[r²SCAN] Nb2CrSi2 (No. 127): absorption of a small sphere in water (400 to 700 nm) = 12 μm²/μm³, absorption of a small sphere in water (700 to 1350 nm) = 3.7 μm²/μm³
[r²SCAN] Y2RhIr (No. 225): absorption of a small sphere in water (400 to 700 nm) = 25 μm²/μm³, absorption of a small sphere in water (700 to 1350 nm) = 4.7 μm²/μm³
[r²SCAN] ScMg2Au3 (P-3m1): absorption of a small sphere in water (400 to 700 nm) = 25 μm²/μm³, absorption of a small sphere in water (700 to 1350 nm) = 2.5 μm²/μm³
[r²SCAN] La2Ni2Pd (No. 127): absorption of a small sphere in water (400 to 700 nm) = 16 μm²/μm³, absorption of a small sphere in water (700 to 1350 nm) = 5.2 μm²/μm³
[r²SCAN] CaCuAl (No. 189): absorption of a small sphere in water (400 to 700 nm) = 24 μm²/μm³, absorption of a small sphere in water (700 to 1350 nm) = 6.1 μm²/μm³
[r²SCAN] Mg5Cu4 (No. 12): absorption of a small sphere in water (400 to 700 nm) = 12 μm²/μm³, absorption of a small sphere in water (700 to 1350 nm) = 3.9 μm²/μm³
[r²SCAN] V3Cr2Pd (No. 123): absorption of a small sphere in water (400 to 700 nm) = 9.0 μm²/μm³, absorption of a small sphere in water (700 to 1350 nm) = 4.4 μm²/μm³
[r²SCAN] Ba2Ni9B6 (No. 167): absorption of a small sphere in water (400 to 700 nm) = 19 μm²/μm³, absorption of a small sphere in water (700 to 1350 nm) = 5.9 μm²/μm³
[r²SCAN] Y4SiSeS2 (P2/m): absorption of a small sphere in water (400 to 700 nm) = 20 μm²/μm³, absorption of a small sphere in water (700 to 1350 nm) = 19 μm²/μm³
[r²SCAN] Ba3Pt3Sn (No. 63): absorption of a small sphere in water (400 to 700 nm) = 21 μm²/μm³, absorption of a small sphere in water (700 to 1350 nm) = 7.7 μm²/μm³
[r²SCAN] La2Zn3Ge4 (No. 64): absorption of a small sphere in water (400 to 700 nm) = 12 μm²/μm³, absorption of a small sphere in water (700 to 1350 nm) = 3.9 μm²/μm³
[r²SCAN] Pd5Te6 (No. 12): absorption of a small sphere in water (400 to 700 nm) = 33 μm²/μm³, absorption of a small sphere in water (700 to 1350 nm) = 2.6 μm²/μm³
[r²SCAN] Ti4Nb4Mo3 (C2/m): absorption of a small sphere in water (400 to 700 nm) = 12 μm²/μm³, absorption of a small sphere in water (700 to 1350 nm) = 3.8 μm²/μm³
[r²SCAN] UReB3 (P63/mmc): absorption of a small sphere in water (400 to 700 nm) = 10 μm²/μm³, absorption of a small sphere in water (700 to 1350 nm) = 4.0 μm²/μm³
[r²SCAN] Hf2Rh3Al (No. 164): absorption of a small sphere in water (400 to 700 nm) = 15 μm²/μm³, absorption of a small sphere in water (700 to 1350 nm) = 6.9 μm²/μm³
[r²SCAN] SrZn4Ga2 (Cmmm): absorption of a small sphere in water (400 to 700 nm) = 10 μm²/μm³, absorption of a small sphere in water (700 to 1350 nm) = 5.7 μm²/μm³
[r²SCAN] TiBiSb (No. 46): absorption of a small sphere in water (400 to 700 nm) = 8.0 μm²/μm³, absorption of a small sphere in water (700 to 1350 nm) = 2.8 μm²/μm³
[r²SCAN] Rh2AuAl8 (C2/m): absorption of a small sphere in water (400 to 700 nm) = 11 μm²/μm³, absorption of a small sphere in water (700 to 1350 nm) = 5.1 μm²/μm³
[r²SCAN] Ca2MgCu4Ga3 (No. 115): absorption of a small sphere in water (400 to 700 nm) = 32 μm²/μm³, absorption of a small sphere in water (700 to 1350 nm) = 3.3 μm²/μm³
[r²SCAN] Pd4TlSb2As (Imm2): absorption of a small sphere in water (400 to 700 nm) = 21 μm²/μm³, absorption of a small sphere in water (700 to 1350 nm) = 4.1 μm²/μm³
[r²SCAN] Mg3Ta2Al18 (No. 227): absorption of a small sphere in water (400 to 700 nm) = 8.4 μm²/μm³, absorption of a small sphere in water (700 to 1350 nm) = 2.4 μm²/μm³
[r²SCAN] LaPd6Sn (No. 123): absorption of a small sphere in water (400 to 700 nm) = 14 μm²/μm³, absorption of a small sphere in water (700 to 1350 nm) = 3.4 μm²/μm³
[r²SCAN] TiPd8Sb2 (No. 71): absorption of a small sphere in water (400 to 700 nm) = 13 μm²/μm³, absorption of a small sphere in water (700 to 1350 nm) = 3.6 μm²/μm³
[r²SCAN] YCoGa4 (No. 51): absorption of a small sphere in water (400 to 700 nm) = 9.9 μm²/μm³, absorption of a small sphere in water (700 to 1350 nm) = 2.7 μm²/μm³
[r²SCAN] PtSn4 (No. 125): absorption of a small sphere in water (400 to 700 nm) = 10 μm²/μm³, absorption of a small sphere in water (700 to 1350 nm) = 3.0 μm²/μm³
[r²SCAN] SrRh2Zn3 (Cmcm): absorption of a small sphere in water (400 to 700 nm) = 24 μm²/μm³, absorption of a small sphere in water (700 to 1350 nm) = 5.6 μm²/μm³
[r²SCAN] La2Au4Al3Sn (No. 115): absorption of a small sphere in water (400 to 700 nm) = 20 μm²/μm³, absorption of a small sphere in water (700 to 1350 nm) = 7.3 μm²/μm³
[r²SCAN] Ba2Au3Ge (Pmm2): absorption of a small sphere in water (400 to 700 nm) = 23 μm²/μm³, absorption of a small sphere in water (700 to 1350 nm) = 7.9 μm²/μm³
[r²SCAN] ZrV2Al4 (No. 139): absorption of a small sphere in water (400 to 700 nm) = 14 μm²/μm³, absorption of a small sphere in water (700 to 1350 nm) = 4.3 μm²/μm³
[r²SCAN] Zr4CBi2N (No. 164): absorption of a small sphere in water (400 to 700 nm) = 16 μm²/μm³, absorption of a small sphere in water (700 to 1350 nm) = 5.3 μm²/μm³
[r²SCAN] EuOs2P2 (No. 139): absorption of a small sphere in water (400 to 700 nm) = 15 μm²/μm³, absorption of a small sphere in water (700 to 1350 nm) = 7.2 μm²/μm³
[r²SCAN] PtAu4 (No. 65): absorption of a small sphere in water (400 to 700 nm) = 22 μm²/μm³, absorption of a small sphere in water (700 to 1350 nm) = 4.8 μm²/μm³